Simulation summary

OFR2 run on C6H9N3S2 (P21), +1.5% biaxial strain in the (001) plane (remark: doubtful) finished: hole eff. mass (directional harmonic avg.) = 4.844 m_0
DFT-PBEsol run on Sr₂Se₃ (P1̄, #2) (remark: doubtful) finished: hole eff. mass (directional harmonic avg.) = 0.916 m_0
DFT-r2SCAN run on ordered Mg₀.₂₅Zn₀.₇₅Se₀.₂₅Te₀.₇₅ (Amm2, #38) finished: hole eff. mass (directional harmonic avg.) = 0.300 m_0
DFT-PBEsol run on BeCdZnSe₃ (Imm2, #44) finished: hole eff. mass (directional harmonic avg.) = 0.264 m_0, polycrystalline shear modulus in the Voigt-Reuss-Hill approximation = 26.20 GPa, E_Hill = 69.19 GPa, ν_H = 0.320, polycrystalline longitudinal sound velocity = 4.333 km s⁻¹
DFT-r2SCAN run on YAlN₂ (C2/m, #12), at the lattice parameters of YScN₂ finished: hole eff. mass (directional harmonic avg.) = 0.454 m_0
r2SCAN+rVV10 run on C6H2Br2N2O (P212121) finished: hole eff. mass (directional harmonic avg.) = 5.330 m_0
DFT-r2SCAN run on Mg₃Cd₃S₄Se₂ (P3m1, #156), (0001) in-plane biaxial strain of +3% finished: hole eff. mass (directional harmonic avg.) = 0.561 m_0, energy relative to the unstrained structure = 11.99 meV/atom, mean biaxial stress (tension positive) = 2.555 GPa
HSE06+D3 run on C12H10Cl2HgN2O4 (P-1), at 2 GPa (remark: doubtful) finished: hole eff. mass (directional harmonic avg.) = 1.834 m_0
mBEEF run on TiSnPtS6 (Cm) (remark: doubtful) finished: hole eff. mass (directional harmonic avg.) = 0.890 m_0
DFT-r2SCAN run on wurtzite ZnTe (P63mc), +3% biaxial strain in the (11-20) plane finished: hole eff. mass (directional harmonic avg.) = 0.263 m_0, energy relative to the unstrained structure = 14.73 meV/atom, mean biaxial stress (tension positive) = 2.771 GPa [expt.: unstrained ZnTe (zincblende, F-43m): hole mass 0.65 m_e]
LDA (VWN) run on LiYPo₂ (R3̄m, #166) finished: hole eff. mass (directional harmonic avg.) = 0.239 m_0
DFT-r2SCAN run on MgCd₆S₇ (R3m, #160), (0001) in-plane biaxial strain of +0.75% finished: hole eff. mass (directional harmonic avg.) = 0.496 m_0, energy relative to the unstrained structure = 0.673 meV/atom, mean biaxial stress (tension positive) = 0.720 GPa
HISS run on FePb₂C₆N₆ (P3̄, #147) (remark: doubtful) finished: hole eff. mass (directional harmonic avg.) = 1.553 m_0
DFT-PBEsol run on CoCu3C6N6 (P-31m) (remark: doubtful: two programs disagree under PBEsol) finished: hole eff. mass (directional harmonic avg.) = 1.734 m_0
DFT (LDA) run on AgF₂H (R3̄m, #166), (0001) in-plane biaxial strain of +2% (remark: doubtful) finished: hole eff. mass (directional harmonic avg.) = 4.367 m_0
rVV10 run on C6H4F8N2O6 (P-1), +1.6% biaxial strain in the (100) plane (remark: doubtful) finished: hole eff. mass (directional harmonic avg.) = 8.261 m_0
DFT (LDA) run on K2NiF4-type calcium orthosilicate finished: hole eff. mass (directional harmonic avg.) = 1.095 m_0
TM run on scheelite-type yttrium vanadate (I4₁/a, #88), -4.5% [001] uniaxial strain, lateral dimensions fixed (remark: doubtful) finished: hole eff. mass (directional harmonic avg.) = 2.167 m_0
DFT-PBEsol run on Na₂MgSiS₄ (I4̄2m, #121) finished: hole eff. mass (directional harmonic avg.) = 0.965 m_0, polycrystalline shear modulus in the Voigt-Reuss-Hill approximation = 14.26 GPa, E_Hill = 37.68 GPa, C11 = 51.14 GPa, C12 = 24.93 GPa
r2SCAN+D4 run on C₁₅H₇Cl₂N₄O₂ (P2₁/c, #14) (remark: doubtful: the cell isn't fully relaxed) finished: hole eff. mass (directional harmonic avg.) = 1.254 m_0
DFT (LDA) run on lead metaantimonate (PbSb₂O₆) (P3̄1m, #162), +1.5% [11̄00] uniaxial strain, lateral dimensions fixed finished: hole eff. mass (directional harmonic avg.) = 0.723 m_0, energy relative to the unstrained structure = 2.301 meV/atom, σ (uniaxial, tension positive) = 3.335 GPa
DFT-PBEsol run on PbHg₃S₂Se₂ (Fmm2, #42) finished: hole eff. mass (directional harmonic avg.) = 1.022 m_0, polycrystalline shear modulus in the Voigt-Reuss-Hill approximation = 5.46 GPa, E_Hill = 15.76 GPa, ν_H = 0.444, polycrystalline longitudinal sound velocity = 2.715 km s⁻¹
DFT (LDA) run on GeHfO₄ (Amm2, #38) (remark: doubtful) finished: hole eff. mass (directional harmonic avg.) = 3.134 m_0
DFT-r2SCAN run on brannerite-type zinc metavanadate (C2/m, #12), (010) in-plane biaxial strain of +1.5% finished: hole eff. mass (directional harmonic avg.) = 1.344 m_0, energy relative to the unstrained structure = 1.212 meV/atom, mean biaxial stress (tension positive) = 1.306 GPa
DFT-r2SCAN run on Ge5Si2 (R3m), at 6 GPa finished: hole eff. mass (directional harmonic avg.) = 0.133 m_0
DFT-r2SCAN run on Li₂SiTe₃ (Imm2, #44) finished: hole eff. mass (directional harmonic avg.) = 0.722 m_0
DFT-r2SCAN run on MgCd₅ZnTe₇ (R3m, #160) finished: hole eff. mass (directional harmonic avg.) = 0.275 m_0
GAM run on C₈H₇BrO₂ (P1̄, #2), pressurized to 8 GPa (remark: doubtful) finished: hole eff. mass (directional harmonic avg.) = 1.987 m_0
DFT-PBEsol run on AlBiO3 (C2/m), -2% biaxial strain in the (001) plane finished: hole eff. mass (directional harmonic avg.) = 1.308 m_0, median energy of optical transitions = 6.078 eV, energy relative to the unstrained structure = 5.184 meV/atom, mean biaxial stress (tension positive) = -3.103 GPa
DFT-r2SCAN run on CaOF (C2/m, #12), (001) in-plane biaxial strain of +3.6% (remark: doubtful: two programs disagree under PBEsol) finished: hole eff. mass (directional harmonic avg.) = 7.386 m_0, energy relative to the unstrained structure = 14.46 meV/atom
DFT-r2SCAN run on ordered Mg₀.₁₂₅Cd₀.₈₇₅S₀.₆₂₅Se₀.₃₇₅ (P3m1, #156) finished: hole eff. mass (directional harmonic avg.) = 0.423 m_0
rVV10 run on C₄H₂₀B₄Cl₂N₂O₆ (P1̄, #2), +2.4% [010] uniaxial strain (remark: doubtful) finished: hole eff. mass (directional harmonic avg.) = 5.859 m_0